First-principles data

PET-OMAD-S (machine-learned potential) predicts that CaLiGa₃ (I4̄m2) (uniaxially strained by -1.5% along [100]) has a mean atomic volume of 18.8 Å3/atom.